Simulation summary

Sn4AuCu3La2 (P-4m2, no. 115) by r2SCAN meta-GGA => per-atom electron population of the occupied Au(5d) states 9.6, gold 5d band centre (filled states only, Fermi level at zero) -5.16 eV, per-atom electron population of the occupied Sn(5s) states 1.4, tin 5s band centre (filled states only, Fermi level at zero) -7.64 eV, per-atom electron population of the occupied Sn(5p) states 3.0, tin 5p band centre (filled states only, Fermi level at zero) -2.96 eV
Ir2Zr2Ca (I4/mmm, no. 139) by r2SCAN meta-GGA => reflectance at 450 nm 39 %, reflectance at 550 nm 42 %, reflectance at 633 nm 41 %, reflectance at 650 nm 42 %